Calculated properties

Si0.5Ge0.5(001)-(2×1) at the Si in-plane lattice parameter (ε = −2.0%), otherwise clean, reaction AsH* → As* + H* (decomposition of an adsorbed fragment; the group's H moves to a surface Si atom that is two bonds from its site) bridging the two atoms of one dimer (Si and Si), 2.36 nm² cell by r2SCAN+rVV10 (remark: one random arrangement of the alloy) -> d(H–Si) at the TS (bond formed) 1.68 angstrom, R(As-H) in the transition-state geometry, bond broken 2.08 angstrom, minimum possible magnitude of the imaginary frequency at the saddle point 637 1/cm